{"compound": "the reaction Ir(hfac)(CO)2* → Ir(CO)2* + hfac* on Ir(211) precovered with 2.2 Si per nm²", "system": "1.82 nm² cell, hfac: hexafluoroacetylacetonate", "method": "harmonic transition-state theory on r2SCAN+rVV10//rev-vdW-DF2", "remark": "the same calculation in rev-vdW-DF2 missed its lab check on clean surfaces' barriers; the barrier may be too high, as the path starts above the reactants' lowest state; the saddle has no imaginary mode on a rigid slab; may be too fast, as any rise to the separated fragments isn't counted", "log10 of the forward rate constant in s⁻¹ (200 °C)": 4.7, "log10 of the forward rate constant in s⁻¹ (300 °C)": 5.9, "log10 of the forward rate constant in s⁻¹ (400 °C)": 6.8, "log10 of the reaction probability per collision from the gas (300 °C)": 0.0}
{"compound": "reaction Rh(MeCp)(chd)* → Rh(cyclo[C(CH2)CHCHCHCH])(chd)* + H* on Rh(211) precovered with 11.2 H per nm²", "system": "1.78 nm² cell, chd: 1,3-cyclohexadiene", "method": "harmonic transition-state theory on RPBE//rev-vdW-DF2", "remark": "an adsorbate's ring lies on the surface, and has nearly left its metal; the saddle has no imaginary mode on a rigid slab; may be too fast, as any rise to the separated fragments isn't counted; the reactant is unbound in this method, so this means little", "log10 of the forward rate constant in s⁻¹ (200 °C)": 4.7, "log10 of the forward rate constant in s⁻¹ (300 °C)": 6.0, "log10 of the forward rate constant in s⁻¹ (400 °C)": 6.9}
{"compound": "reaction CH3OH* → CH3* + OH* on Ru(0001) precovered with 1.3 hfac per nm²", "system": "1.59 nm² cell, hfac: hexafluoroacetylacetonate", "method": "harmonic transition-state theory on RPBE//rev-vdW-DF2", "remark": "the barrier may be too high, as the path starts above the reactants' lowest state", "log10 of the forward rate constant in s⁻¹ (200 °C)": -6.7, "log10 of the forward rate constant in s⁻¹ (300 °C)": -3.0, "log10 of the forward rate constant in s⁻¹ (400 °C)": -0.5, "log10 of the backward rate constant in s⁻¹ (300 °C, per site at unit coverages)": -8.8, "log10 of the reaction probability per collision from the gas (300 °C, if the layer doesn't block it)": -17.6}
{"compound": "reaction Sc(Me-amd)Cp2* → Sc(cyclo[CCHCHCHCH])(Me-amd)(Cp)* + H* on Al/Sc-terminated Al3Sc(111) precovered with 2.5 CH3CH(CH2)CH3 per nm²", "system": "2.03 nm² cell, Me-amd: N,N'-dimethylacetamidinate", "method": "harmonic transition-state theory on RPBE//rev-vdW-DF2", "remark": "may be too fast, as any rise to the separated fragments isn't counted; the reactant is unbound in this method, so this means little", "log10 of the forward rate constant in s⁻¹ (200 °C)": -6.1, "log10 of the forward rate constant in s⁻¹ (300 °C)": -2.8, "log10 of the forward rate constant in s⁻¹ (400 °C)": -0.4}
{"compound": "adsorbed CH2NH → adsorbed CH2N + adsorbed H on θ-CuAl2(101) with Al/Cu termination", "method": "harmonic transition-state theory on rev-vdW-DF2", "remark": "this method missed its lab check on barriers", "log10 of the forward rate constant in s⁻¹ (200 °C)": 2.2, "log10 of the forward rate constant in s⁻¹ (300 °C)": 4.1, "log10 of the forward rate constant in s⁻¹ (400 °C)": 5.5, "log10 of the backward rate constant in s⁻¹ (300 °C, per site at unit coverages)": 3.3, "log10 of the reaction probability per collision from the gas (300 °C)": -0.2}
{"compound": "the reaction MoO2I2* → MoOI2* + O* on Mo(321) precovered with 16.2 B per nm²", "system": "1.11 nm² cell", "method": "harmonic transition-state theory on r2SCAN+rVV10//rev-vdW-DF2", "remark": "the same calculation in rev-vdW-DF2 missed its lab check on clean surfaces' barriers; it may split as it lands; the saddle has no imaginary mode on a rigid slab; the surface itself rearranges; the search may have missed a lower arrangement of the layer; may be too fast, as any rise to the separated fragments isn't counted", "log10 of the forward rate constant in s⁻¹ (200 °C)": 1.2, "log10 of the forward rate constant in s⁻¹ (300 °C)": 3.2, "log10 of the forward rate constant in s⁻¹ (400 °C)": 4.6}
{"compound": "reaction Sc(Me-amd)Cp2* → Sc(CH3NC(CH3)NCH2)Cp2* + H* on Sc/Si-terminated ScSi(010) (axes c < a < b)", "system": "Me-amd: N,N'-dimethylacetamidinate", "method": "harmonic transition-state theory on optB88-vdW//rev-vdW-DF2", "remark": "the same calculation in rev-vdW-DF2 missed its lab check on barriers; an adsorbate's ring lies on the surface, and has nearly left its metal; further bonds break past the saddle", "log10 of the forward rate constant in s⁻¹ (200 °C)": 3.5, "log10 of the forward rate constant in s⁻¹ (300 °C)": 5.2, "log10 of the forward rate constant in s⁻¹ (400 °C)": 6.4, "log10 of the backward rate constant in s⁻¹ (300 °C, per site at unit coverages)": 3.2}
{"compound": "dissociation of adsorbed SiH3Cl into adsorbed SiH2Cl and adsorbed H on the Si-terminated (111) surface of CoSi2 precovered with 3.4 ethylcyclopentadienyl (EtCp) per nm²", "system": "1.49 nm² of surface per periodic cell", "method": "harmonic transition-state theory on rev-vdW-DF2", "remark": "this method missed its lab check on clean surfaces' barriers; the layer has a lower arrangement that the search missed; DFT didn't follow the whole path", "log10 of the forward rate constant in s⁻¹ (200 °C)": -2.5, "log10 of the forward rate constant in s⁻¹ (300 °C)": -0.2, "log10 of the forward rate constant in s⁻¹ (400 °C)": 1.5, "log10 of the reaction probability per collision from the gas (300 °C, if the layer doesn't block it)": -13.1}
{"compound": "reaction Hf(N(CH3)2)Cp(NH)* + H* → HfCp(NH)* + HN(CH3)2* on Hf/N-terminated HfN(100)", "method": "harmonic transition-state theory on r2SCAN+rVV10//rev-vdW-DF2", "remark": "the same calculation in rev-vdW-DF2 missed its lab check on barriers; a lower minimum lies just before the saddle", "log10 of the forward rate constant in s⁻¹ (200 °C, per site at unit coverages)": -8.8, "log10 of the forward rate constant in s⁻¹ (300 °C, per site at unit coverages)": -4.9, "log10 of the forward rate constant in s⁻¹ (400 °C, per site at unit coverages)": -2.1}
{"compound": "reaction Rh(CH2CHCH2)(CO)2* → Rh(CH2CHCH)(CO)2* + H* on Si-terminated MnP-type RhSi(011) (axes b < a < c) precovered with 12.6 Si per nm²", "system": "1.58 nm² of surface per periodic cell", "method": "harmonic transition-state theory on rev-vdW-DF2", "remark": "this method missed its lab check on clean surfaces' barriers; an adsorbed state may be short-lived; the surface itself rearranges; the search may have missed a lower arrangement of the layer; may be too fast, as any rise to the separated fragments isn't counted", "log10 of the forward rate constant in s⁻¹ (200 °C)": 1.3, "log10 of the forward rate constant in s⁻¹ (300 °C)": 3.3, "log10 of the forward rate constant in s⁻¹ (400 °C)": 4.8}
{"compound": "the reaction Al(iPr-amd)I2* → Al(iPr-amd)I* + I* on Al/Cu-terminated η2-CuAl(001) (axes b < c < a)", "system": "iPr-amd: N,N'-diisopropylacetamidinate", "method": "harmonic transition-state theory on optB88-vdW//rev-vdW-DF2", "remark": "the same calculation in rev-vdW-DF2 missed its lab check on barriers; no saddle, as the path falls straight to the products", "log10 of the forward rate constant in s⁻¹ (200 °C)": 12.4, "log10 of the forward rate constant in s⁻¹ (300 °C)": 12.4, "log10 of the forward rate constant in s⁻¹ (400 °C)": 12.4, "log10 of the backward rate constant in s⁻¹ (300 °C, per site at unit coverages)": 8.6, "log10 of the reaction probability per collision from the gas (300 °C)": 0.0}
{"compound": "CH3OH(ads) → CH3O(ads) + H(ads) on clean Si-terminated ZrSi2(021), axes c < a < b", "method": "harmonic transition-state theory on r2SCAN+rVV10//rev-vdW-DF2", "remark": "the same calculation in rev-vdW-DF2 missed its lab check on barriers", "log10 of the forward rate constant in s⁻¹ (200 °C)": 10.4, "log10 of the forward rate constant in s⁻¹ (300 °C)": 10.8, "log10 of the forward rate constant in s⁻¹ (400 °C)": 11.2, "log10 of the backward rate constant in s⁻¹ (300 °C, per site at unit coverages)": -4.0, "log10 of the reaction probability per collision from the gas (300 °C)": 0.0}
{"compound": "Si3H8* → SiH3SiH2SiH2* + H* on the Si-terminated tetragonal MoSi2(112) surface with 2.4 (CH3)3CN/nm² preadsorbed", "system": "1.65 nm² of surface per periodic cell", "method": "harmonic transition-state theory on rev-vdW-DF2", "remark": "this method missed its lab check on clean surfaces' barriers", "log10 of the forward rate constant in s⁻¹ (200 °C)": 2.0, "log10 of the forward rate constant in s⁻¹ (300 °C)": 3.6, "log10 of the forward rate constant in s⁻¹ (400 °C)": 4.7, "log10 of the backward rate constant in s⁻¹ (300 °C, per site at unit coverages)": -1.8, "log10 of the reaction probability per collision from the gas (300 °C, if the layer doesn't block it)": -9.7}
{"compound": "dissociation of adsorbed AlH3Cl into AlH3* and Cl* on Al-terminated NiAl(100)", "method": "harmonic transition-state theory on optB88-vdW//rev-vdW-DF2", "remark": "the same calculation in rev-vdW-DF2 missed its lab check on barriers", "log10 of the forward rate constant in s⁻¹ (200 °C)": 9.6, "log10 of the forward rate constant in s⁻¹ (300 °C)": 10.2, "log10 of the forward rate constant in s⁻¹ (400 °C)": 10.5, "log10 of the backward rate constant in s⁻¹ (300 °C, per site at unit coverages)": 9.1}
{"compound": "the reaction SiH3N(C(CH3)(NCH(CH3)2))(CH(CH3)2)* → iPr-amd* + SiH3* on Si-terminated NiSi2(111)", "system": "iPr-amd: N,N'-diisopropylacetamidinate", "method": "harmonic transition-state theory on rev-vdW-DF2", "remark": "this method missed its lab check on barriers; a lower, chelated state may have been missed", "log10 of the forward rate constant in s⁻¹ (200 °C)": 7.5, "log10 of the forward rate constant in s⁻¹ (300 °C)": 8.1, "log10 of the forward rate constant in s⁻¹ (400 °C)": 8.5}
{"compound": "reaction AlH3(N(CH3)3)* → AlH3* + N(CH3)3* on Al/Ir-terminated IrAl(110) precovered with 2.9 PF3 per nm²", "system": "1.02 nm² of surface per periodic cell", "method": "harmonic transition-state theory on RPBE//rev-vdW-DF2", "remark": "a bond is so stretched that an adsorbate may be little more than its pieces; it may split as it lands; only an estimate, as no saddle converged; may be too fast, as any rise to the separated fragments isn't counted", "log10 of the forward rate constant in s⁻¹ (200 °C)": 3.1, "log10 of the forward rate constant in s⁻¹ (300 °C)": 4.8, "log10 of the forward rate constant in s⁻¹ (400 °C)": 6.0}